First-principles data

1. Si adatom on Ru(10-11), Si at 1.5 at./nm², strongest binding site: rev-vdW-DF2 height of Si above the clean surface's top atoms 1.28 Å, distance from Si to the nearest Ru 2.40 Å, Bader charge of Si 0.47 e